Task: estimate the DFT (PBEsol) result for the (11-20) surface plane of Mn2Fe2Co (space group R3m, no. 160) (3.6 Å film) (remark: doubtful).
Answer: mean nearest-neighbour distance 2.349 angstrom, geometric slab thickness excluding atomic radii 2.678 angstrom and shortest nearest-neighbor distance 2.272 angstrom

Q: What does DFT (PBEsol) give for a (11-20)-oriented film of CaLaPd4Ga2 (about 9 Å thick, with Sr for the outermost Ca)?
A: The mean nearest-neighbour distance is 2.646 angstrom, the z_max − z_min of the atomic positions is 7.119 angstrom and the substituent–host nearest-neighbor distance in the film is 3.112 angstrom.

Task: estimate the r2SCAN meta-GGA result for the (100) surface of LaCoSb2 (space group P4/nmm) (4.3 Å film).
Answer: mean nearest-neighbour distance 2.612 angstrom, geometric slab thickness excluding atomic radii 3.394 angstrom and shortest nearest-neighbor distance 2.484 angstrom

Task: estimate the HSE06 hybrid DFT result for the (100) surface plane of ordered CdSe0.6Te0.4 (space group I-4m2, no. 119) (6.6 Å film).
Answer: mean nearest-neighbour distance 2.655 angstrom, geometric slab thickness excluding atomic radii 5.004 angstrom and shortest nearest-neighbor distance 2.605 angstrom

Q: What does DFT (PBEsol) give for the (001) surface plane of CeGaO3 (space group Pnma, no. 62) (8.1 Å film)?
A: The mean nearest-neighbour distance is 2.007 angstrom, the geometric slab thickness excluding atomic radii is 7.272 angstrom and the shortest nearest-neighbor distance is 1.893 angstrom.

Task: estimate the r2SCAN meta-GGA result for the (010) surface plane of CoCu5Al4 (space group C2/m, no. 12) (5.9 Å film).
Answer: mean nearest-neighbour distance 2.447 angstrom, geometric slab thickness excluding atomic radii 4.220 angstrom and shortest nearest-neighbor distance 2.431 angstrom

Task: estimate the r2SCAN meta-GGA result for the (11-20) surface plane of NiB4 (space group R-3m, no. 166) (10.1 Å film).
Answer: mean nearest-neighbour distance 1.732 angstrom, geometric slab thickness excluding atomic radii 8.575 angstrom and shortest nearest-neighbor distance 1.618 angstrom

Q: What does DFT (PBEsol) give for the (110) surface of ZrMnRh2 (space group Fm-3m) (8.9 Å film)?
A: The mean nearest-neighbour distance is 2.644 angstrom, the geometric slab thickness excluding atomic radii is 6.811 angstrom and the shortest nearest-neighbor distance is 2.577 angstrom.

Q: What does r2SCAN meta-GGA give for the (010) surface plane of Hf2ZrTiN2 (space group Amm2, no. 38) (7.5 Å film)?
A: The mean nearest-neighbour distance is 2.155 angstrom, the geometric slab thickness excluding atomic radii is 6.499 angstrom and the shortest nearest-neighbor distance is 2.090 angstrom.

Q: What does r2SCAN meta-GGA give for the (110) surface plane of CoPdZn2 (space group P4/mmm, no. 123) (6.2 Å film)?
A: The mean nearest-neighbour distance is 2.493 angstrom, the geometric slab thickness excluding atomic radii is 4.351 angstrom and the shortest nearest-neighbor distance is 2.411 angstrom.

Q: What does HSE06 hybrid DFT give for the (100) surface plane of RbO4Br (space group Pnma, no. 62) (9.4 Å film)?
A: The mean nearest-neighbour distance is 1.831 angstrom, the geometric slab thickness excluding atomic radii is 9.020 angstrom and the shortest nearest-neighbor distance is 1.603 angstrom.

Task: estimate the r2SCAN meta-GGA result for the (10-10) surface of LiGaPb2O6 (space group P-31m) (4.7 Å film).
Answer: mean nearest-neighbour distance 1.976 angstrom, geometric slab thickness excluding atomic radii 3.122 angstrom and shortest nearest-neighbor distance 1.887 angstrom

Task: estimate the HSE06 hybrid DFT result for the (100) surface plane of ordered In0.2Ga0.8Sb (space group I-4, no. 82) (19.6 Å film).
Answer: mean nearest-neighbour distance 2.692 angstrom, geometric slab thickness excluding atomic radii 18.69 angstrom and shortest nearest-neighbor distance 2.627 angstrom

Task: estimate the HSE06 hybrid DFT result for the (100) surface plane of GeO2 (space group Pnma, no. 62) (7.2 Å film).
Answer: mean nearest-neighbour distance 1.764 angstrom, geometric slab thickness excluding atomic radii 4.437 angstrom and shortest nearest-neighbor distance 1.697 angstrom

Task: estimate the HSE06 hybrid DFT result for the (010) surface of In5Cl3I2 (space group C2/m) (9.5 Å film).
Answer: mean nearest-neighbour distance 2.933 angstrom, geometric slab thickness excluding atomic radii 7.695 angstrom and shortest nearest-neighbor distance 2.761 angstrom

Q: What does r²SCAN+rVV10 give for a 2D sheet of Ti2ZrMoSe8 (space group C2/m, no. 12) (2 layers)?
A: The mean nearest-neighbour distance is 2.567 angstrom, the z_max − z_min of the atomic positions is 9.330 angstrom and the average interlayer spacing is 6.168 angstrom.